Calculated properties

Q: What does ωB97M-V/SMD//B3LYP-D4 give for the oxidation of Ge(OH)<sub>3</sub>–SnH<sub>3</sub> (GeSn model cluster) at the Ge–Sn bond by CH3COOOH(aq) (3 extra explicit H2O, [etchant] = 1 M, multistep oxidation pathway) (remark: this method missed its lab check)?
A: The E<sub>elec</sub> rel. to isolated reactants (INT, adduct) is -33.6 kJ mol⁻¹ and the electronic energy of the second transition state relative to the separated reactants (Sn-O forms, Ge-Sn breaks, O-O breaks and 2 H transfers) is 33.4 kJ/mol.